Computed values

We ran r2SCAN meta-GGA on Cu6Mg4TaAsO12 in C2/m and found that its magnetization M is 0.00 μ_B/atom.
We ran r²SCAN0 on monoclinic Mg8TaO31S7F in Cm and found that its D_calc is 3.43 g/cc and its energy above the convex hull of competing phases is 62 meV atom⁻¹.
When orthorhombic Ru2LaCa2O7 in Cmc2_1 is calculated with r²SCAN+rVV10, the D_calc is 5.91 g/cc, the energy above the convex hull of competing phases is 38 meV atom⁻¹, the cohesive energy E_c is 5.94 eV/atom and the total DOS at the Fermi energy is 0.12 per eV per atom.
When orthorhombic Pt5Sb3 in Pbam is calculated with r2SCAN meta-GGA, the formation energy is -0.23 eV/atom.
We ran r²SCAN+rVV10 on MgZrS3 in R-3 and found that its B_0 is 80 GPa.
We ran r2SCAN meta-GGA on stannite-type SnHgCu2Se4 and found that its formation energy is -0.33 eV/atom.
When triclinic In7MnAg8Te12Se3I in P1 is calculated with r²SCAN+rVV10, the formation energy is -0.35 eV/atom.
We ran r2SCAN meta-GGA on rhombohedral Sn5Pt8Rh15 in R-3m and found that its magnetization M is 0.00 μ_B/atom.